DFT results

compound, space group, system, theory, remark, result
Si(100)-2×1 with the dangling bond of every dimer atom saturated by one Cl, -, "etch step (*Si)2(*SiCl)SiCl + MeOH(g) → (*Si)2(*SiCl)Si(OCH3) + HCl(g) (MeOH replacing Cl), lateral cell size: 1.18 nm²", transition-state theory on r2SCAN+rVV10, this method missed its lab check on barriers, "log10 of the rate of crossing the barrier in s⁻¹ (from the gas at 1 Torr, per free site, 25 °C) -6.5; log10 of the rate of crossing the barrier in s⁻¹ (from the gas at 1 Torr, per free site, 250 °C) -3.3; log10 of the rate of crossing the barrier in s⁻¹ (from the gas at 1 Torr, per free site, 600 °C) -1.4; log10 of the rate constant of crossing the barrier in s⁻¹ (from the adsorbed state, 25 °C) 0.3; log10 of the rate constant of crossing the barrier in s⁻¹ (from the adsorbed state, 250 °C) 4.5"
homogeneous gas reaction Al(C2H5)3 + CH3 → Al(CH3CH)(C2H5)2 + CH4 (abstraction route), -, -, CCSD(T)//ωB97X-D3(BJ), -, reaction enthalpy at 298 K -50.2 kJ/mol
periclase (MgO), -, "iron dopant on a magnesium site, most favourable atomic arrangement for each defect charge", r2SCAN, the supercell may bias an open shell's anisotropy; not checked against measurements, lowest principal value of the elastic dipole (positive if it expands the crystal) (charge 0) 0.2 eV; middle principal value of the elastic dipole (positive if it expands the crystal) (charge 0) 2.6 eV; highest principal value of the elastic dipole (positive if it expands the crystal) (charge 0) 2.6 eV
perovskite SrTiO3 with 5 Ti replaced by Zr in a supercell of 8 formula units, -, "single quasirandom supercell with P1 symmetry at zero stress, pseudocubic axes a, b, c from shortest to longest", PBEsol, "the same calculation in r2SCAN+rVV10 missed its lab check; the cell is polar, so this may be a frozen ferroelectric's response; omits the quantum motion that keeps real SrTiO3 non-polar", soft-mode frequency along a 116 cm-1; soft-mode frequency along b 53 cm-1; soft-mode frequency along c 53 cm-1; soft-mode share of the ionic permittivity along a 0.09; soft-mode share of the ionic permittivity along b 0.10; soft-mode share of the ionic permittivity along c 0.12
free pair of neutral indium and lead atoms, -, "b = 0 trajectory on the lowest electronic state found, as a function of relative translational energy", scalar-relativistic MP2, "not checked against measurements; lacks spin-orbit coupling, which matters here", distance of closest approach (at 1 eV) 2.153 Å; distance of closest approach (at 3 eV) 2.029 Å; distance of closest approach (at 10 eV) 1.802 Å; distance of closest approach (at 30 eV) 1.560 Å; distance of closest approach (at 100 eV) 1.285 Å
wurtzite AlN, -, "phosphorus dopant on a nitrogen site, charge +3, spin 1/2, about C1 symmetry, nucleus: Al with 4 N at 1.87 to 1.91 Å, 4.97 Å from the atom with the most spin", DD-PBE0 on HSE06 geometries, "a lower, rearranged state exists; the isotropic part lacks core polarization", isotropic ²⁷Al hyperfine coupling a 7.97 MHz; axial ²⁷Al hyperfine coupling b (A∥ = a + 2b) 1.93 MHz
LaF3 (0001), -, "ligand transfer F* + HCl → Cl* + HF, which hands Cl to a top La atom (originally bonded to 9 F), in-plane supercell area: 1.33 nm2", r2SCAN+rVV10, -, "Cl-La distance at the transition state (a bond that the reaction forms) 3.59 Å; H-F distance at the transition state (a bond that the reaction forms) 1.07 Å; H-Cl distance at the transition state (a bond that the reaction breaks) 1.61 Å; F-La distance at the transition state (a bond that the reaction breaks, shorter of two) 2.51 Å; F-La distance at the transition state (a bond that the reaction breaks, longer of two) 2.87 Å; lower bound on the transition state's imaginary frequency 57 cm-1"
anatase-phase TiO2 in which germanium replaces 5 of the titanium atoms in 8 formula units, -, "single quasirandom supercell with P2 symmetry at zero stress, a ≤ b along the ideal anatase axes", PBEsol on r2SCAN+rVV10 geometries, not checked against measurements, mean Born effective charge of O along a -2.43 e; mean Born effective charge of O along b -2.43 e; mean Born effective charge of O along c -2.28 e
"slab model of the orthorhombic Pca21 HfO2 (001) surface (free-standing, 6 cation layers)", -, "polar axis [001], 26 Å² surface cell with 1 × (N substituted for O on the P+ surface, H⁺ adsorbed on the P− surface)", HSE06 on r2SCAN+rVV10 geometries, not checked against measurements, "surface energy (mean of both faces, relative to the crystal and free NH3 and H2O at 0 K) 2.33 J/m2; energy relative to the bulk monoclinic (P21/c) phase and free NH3 and H2O at 0 K 706.5 meV per cation; energy of the crystal that it was cut from relative to the bulk monoclinic (P21/c) phase 72.4 meV per cation"
amorphous Al2SiO5, -, one H2 molecule, r2SCAN+rVV10, not checked against measurements; a learned potential made the glass; in some cells counted from a lower form of the glass, "solution energy at the lowest site (from the free gas, negative if bound, median over 5 cells) -0.07 eV; solution energy at the lowest site with zero-point energy (from the free gas, negative if bound, median over 5 cells) 0.03 eV"
*RhO2 → *RhO + *O over Rh(211), -, -, harmonic transition-state theory on RPBE//rev-vdW-DF2, -, "log10 of the forward rate constant in s⁻¹ (200 °C) 10.1; log10 of the forward rate constant in s⁻¹ (300 °C) 10.6; log10 of the forward rate constant in s⁻¹ (400 °C) 11.0; log10 of the backward rate constant in s⁻¹ (300 °C, per site at unit coverages) 6.9"
gaseous WMe4, -, name: tetramethyltungsten, ωB97M-V without VV10//ωB97X-D3(BJ), -, dipole moment 0.00 D
amorphous Si:H at 10 at.% H concentration (cell composition H12Si108), -, "one Ne atom, min.-energy site, 1 cell, d(center–nearest atom) = 2.27 Å in pristine glass, min. contact d(Ne···H) = 2.35 Å", PBE0-D3(BJ) on r2SCAN+rVV10 geometries, not checked against measurements; a learned potential made the glass, "solution energy (from the free gas, negative if bound) 0.01 eV"
gas-phase reaction Zn(vinyl)Cl → ZnCl + vinyl, -, -, a collision-limit estimate on CCSD(T)//PBE0-D3(BJ), not checked against measurements, log10 of an upper bound on the high-pressure rate constant in s⁻¹ (200 °C) -20.8; log10 of an upper bound on the high-pressure rate constant in s⁻¹ (300 °C) -14.0; log10 of an upper bound on the high-pressure rate constant in s⁻¹ (400 °C) -9.2
fluorite-type NiSi2, -, zirconium dopant on a nickel site, r2SCAN, not checked against measurements, lowest principal value of the elastic dipole (positive if it expands the crystal) 19.5 eV; middle principal value of the elastic dipole (positive if it expands the crystal) 24.9 eV; highest principal value of the elastic dipole (positive if it expands the crystal) 24.9 eV
the reaction AlH3Cl* + RuCl3* → RuHCl3* + AlH2Cl* on Ru(0001), -, -, r2SCAN+rVV10//rev-vdW-DF2, "the same calculation in rev-vdW-DF2 missed its lab check; only an estimate, as no saddle converged", activation barrier from the separately adsorbed reactants 0.51 eV
Al(CH3CH(CH3)O)(N(CH3)2)2 adsorbed on Al-terminated γ-TiAl(110), -, -, detailed balance with unit sticking on rev-vdW-DF2, this method missed its lab check on binding energies, log10 of the desorption rate constant in s⁻¹ (200 °C) -10.6; log10 of the desorption rate constant in s⁻¹ (300 °C) -5.0; log10 of the desorption rate constant in s⁻¹ (400 °C) -1.1
RuSi, "Pm-3m, #221", "suspended (110)-oriented film, 0.41 nm in thickness,, 2 ML thick", r2SCAN, -, relaxed interlayer spacing (layers 1 and 2 from the top) 1.975 Å
"bare Ge(100), with buckled dimers (p(2×2))", -, "Si atom (in ClH2Si; bonded to 2 H and Cl, and to Ge of the surface) of reacted SiH2Cl2 (split into ClH2Si (on Ge) and Cl (on Ge)), coverage 0.78 per nm²", HSE06 ΔSCF on r2SCAN+rVV10 geometries, "its lab check passed, but had no case like this; other products may be lower", "core-level Si 2p3/2 binding energy (from the vacuum level of the adsorbate-free surface, calibrated to one measured line) 105.75 eV"
amorphous HfO2 between W(110) electrodes, -, W atom (bonded to 10 W at 2.61 to 3.24 Å and 2 Hf at 3.18 to 3.32 Å; in the electrode's outer plane) in a stack, LAK ΔSCF on r2SCAN geometries, "atoms' shifts narrowly missed their lab check; one small model of the interface; the stack has a lower, rebuilt form", "core-level W 4f7/2 binding energy (from the Fermi level, calibrated to one measured line) 30.65 eV; core-level W 4f binding-energy shift (relative to the mean line inside the electrode) -0.51 eV"
the aqueous reaction HF + H16Si10 (SMILES [SiH2]1[SiH]2[SiH2][SiH]3[SiH2][SiH]1[SiH2][SiH]([SiH2]2)[SiH2]3) → H15FSi10 (SMILES F[SiH]1[SiH]2[SiH2][SiH]3[SiH2][SiH]([SiH2]2)[SiH2][SiH]1[SiH2]3) + H2, -, "undissociated molecules at 1 mol/L in pure water, no explicit solvent", r2SCAN-D4/SMD//B3LYP-D4, checked against only a few measurements; the continuum hydrates HF too weakly, Gibbs energy of reaction at 25 °C -80.7 kJ/mol
SiC, P63mc, "Cu on Si's site at the Si core of the basal 90° Shockley partial, 4H polytype, Burgers vector 1/3⟨1-100⟩, line along ⟨11-20⟩, glide plane (0001), core structure: glide set, with the double-period reconstruction, one defect per 12.3 Å of line", r2SCAN, not checked against measurements, "transition level above the bulk valence band (+1/0, at the core) 0.66 eV; transition level above the bulk valence band (0/-1, at the core) 1.30 eV; transition level above the bulk valence band (+1/0, in the bulk) 0.02 eV; transition level above the bulk valence band (0/-1, in the bulk) 0.97 eV; transition level above the bulk valence band (-1/-2, in the bulk) 1.63 eV; transition level above the bulk valence band (-2/-3, in the bulk) 2.35 eV"
gaseous WCp(NO), -, name: (cyclopentadienyl)(nitrosyl)tungsten, ωB97M-V//ωB97X-D3(BJ), a ground state's spin is unsure; spin-contaminated, W 5d share of the orbital emptied by vertical ionization 37 %; O 2p share of the orbital emptied by vertical ionization 24 %; C 2p share of the orbital emptied by vertical ionization 19 %; N 2p share of the orbital emptied by vertical ionization 15 %; share of the orbital emptied by vertical ionization that lies outside the free atoms' occupied shells 6 %; root-mean-square radius of the orbital emptied by vertical ionization 2.0 Å
"amorphous mixed oxide of indium, gallium and zinc in the atomic proportions 3:1:1", -, "Ga atom (bonded to 4 O at 1.83 to 1.88 Å), sample 3, generated by quenching, no defect introduced", r2SCAN, such values missed their lab check; a learned potential made the glass, quadrupole coupling C_Q of ⁷¹Ga 12.7 MHz; field-gradient asymmetry η 0.78